formula, symmetry, functional, result
BiScTaO6, P42nm, DFT (r2SCAN), formation energy -2.60 eV per atom
La4SnSb2Te, I-4m2, r2SCAN+rVV10, shear modulus 31.3 GPa; Young's modulus 79.0 GPa; Poisson ratio 0.26; density 6.25 g/cm³; hydrostatic bulk modulus 55.6 GPa; universal anisotropy index 1.8
Sr4PCl5, Immm, r2SCAN+rVV10 shifted to the HSE06 gap, refractive index at long wavelengths 1.90; electronic permittivity 3.60; refractive index at 589 nm 1.99; birefringence at long wavelengths 0.047; birefringence at 589 nm 0.096; onset of direct absorption at 1 per μm 2.71 eV
BaRh2In5, Immm, DFT (r2SCAN), unscreened plasma energy of free electrons 4.34 eV; least unscreened plasma energy over polarisations 3.70 eV; lowest plasmon 11.48 eV; plasmonic quality −ε1/ε2 at 633 nm 0.44; sunlight absorbed by an opaque piece 39 %; daylight through a 10 nm film 33 %
Ca5LaIn6, Cmmm, DFT (r2SCAN), "electrons per atom (filled shells, La 5d) 2.4; band centre from the Fermi level (filled shells, La 5d) -1.95 eV; electrons per atom (filled shells, La 4f) 0.1; band centre from the Fermi level (filled shells, La 4f) -0.97 eV; electrons per atom (filled shells, In 5s) 1.5; band centre from the Fermi level (filled shells, In 5s) -5.34 eV"
NaPbP3O9, P-1, DFT (r2SCAN), nearest neighbours (P–O) 1.48 Å; nearest neighbours (Na–O) 2.27 Å; nearest neighbours (Pb–O) 2.46 Å
CrIr8, I4/mmm, DFT (r2SCAN), mean Bader basin volume (Cr) 8.6 Å³; mean Bader basin volume (Ir) 14.7 Å³
Au2In, Cmc21, DFT (r2SCAN), "electrons per atom (filled shells, Au 5d) 9.7; band centre from the Fermi level (filled shells, Au 5d) -4.74 eV; electrons per atom (filled shells, In 5s) 1.4; band centre from the Fermi level (filled shells, In 5s) -5.83 eV; electrons per atom (filled shells, In 5p) 2.2; band centre from the Fermi level (filled shells, In 5p) -3.85 eV"
V6BP2, P-62m, DFT (r2SCAN), colour CIELAB (L*) 80; colour CIELAB (a*) 2; colour CIELAB (b*) 3; colour CIELAB (C*) 4
Sc8Ru2Pd, Imm2, DFT (r2SCAN), field gradient Vzz (Ru) 10.6 ×10²¹ V/m²; field gradient's asymmetry (Ru) 0.23; quadrupole coupling size (Ru) 118 MHz; highest NQR line (Ru) 35.0 MHz; field gradient Vzz (Pd) -6.42 ×10²¹ V/m²; field gradient's asymmetry (Pd) 0.63
Ca5Pt2Au2, Cmce, DFT (r2SCAN), colour CIELAB (L*) 78; colour CIELAB (a*) -5; colour CIELAB (b*) 15; colour CIELAB (C*) 16
CuInZrTe2Se, Cmcm, r2SCAN+rVV10, sunlight absorbed by an opaque piece 55 %; daylight through a 10 nm film 25 %; width of hyperbolic range 0.00 eV; mean interband ε2 from 800 to 2500 nm 11
NpSeI, Pmmn, r2SCAN+rVV10, electron mass within layers 2.0 m_e; electron density of states mass 5.1 m_e; effective density of conduction states at 300 K 2.9e+20 per cm³; distance to the next conduction band of its spin 0.00 eV; hole mass 1.5 m_e; hole mass within layers 1.0 m_e
Pd3Bi2S2, C2/m, DFT (r2SCAN), permittivity at 633 nm (ε1) 0.08; permittivity at 633 nm (ε2) 18
TlBa2AcO5, Cmc21, DFT (r2SCAN), mean electron effective mass 0.55 electron masses
SrPt2CuAl, I-4m2, DFT (r2SCAN), unscreened plasma energy of free electrons 4.86 eV; least unscreened plasma energy over polarisations 4.59 eV; lowest plasmon 12.82 eV; plasmonic quality −ε1/ε2 at 633 nm 0.18; sunlight absorbed by an opaque piece 40 %; daylight through a 10 nm film 30 %